First-principles data

r2SCAN predicts that neutral Rb_Cs in monoclinic CsRbK2Cl4 [P2/m] (relative to the pure elements, supercell of 32 atoms) has a ΔE_f of -0.02 eV.
PBEsol predicts that a neutral Cu vacancy (site 3 of 3) in PtCu6 [I4/mmm] (35-atom cell, Pt-rich) has a ΔE_f of 1.15 eV.
PBEsol predicts that a neutral Hf vacancy in HfNi3Ge2 [P63/mmc] (36-atom cell, from the pure elements) has a ΔE_f of 3.18 eV.
LDA gives a neutral S vacancy (site 2 of 2) in ZnGa2S2Te2 [P1] (35-atom cell, from the pure elements) (remark: doubtful: it includes the strain energy of another functional's geometry) a ΔE_f of 2.95 eV.
r2SCAN+SOC predicts that neutral Al_Sc (next to 8 Al) in orthorhombic Sc4AgAl3 [Pmmm] (relative to the pure elements, supercell of 32 atoms) (remark: doubtful: it includes the strain energy of another functional's geometry) has a ΔE_f of 0.92 eV.
HSE06 predicts that a neutral Nb interstitial in Ti2TaNbC2 [P3m1] (48-atom cell, from the pure elements) (remark: doubtful: it includes the strain energy of another functional's geometry) has a ΔE_f of 3.50 eV.
LDA predicts that neutral Zn_Sn (site 2 of 2) in monoclinic MgZnSn3O8 [Cm] (relative to the pure elements, supercell of 26 atoms) (remark: doubtful: it includes the strain energy of another functional's geometry) has a ΔE_f of 4.19 eV.
LDA predicts that neutral V_Sr in a sheet of SrGe2As2 (relative to the pure elements, supercell of 35 atoms) (remark: doubtful: it includes the strain energy of another functional's geometry) has a ΔE_f of 3.15 eV.